2H-AlN, Hf replacing Al next to Li replacing Al, charge +1, spin 1, about Cs symmetry, nucleus: N with 4 Al at 1.87 to 1.90 Å, 2.91 Å from the atom with the most spin, mean of 2 alike by DD-PBE0 on HSE06 geometries => isotropic ¹⁴N hyperfine coupling a 1.60 MHz, axial ¹⁴N hyperfine coupling b (A∥ = a + 2b) 1.37 MHz, quadrupole coupling eQVzz/h of ¹⁴N 0.17 MHz, net spin on the atom (in its Voronoi cell) 0.047 electrons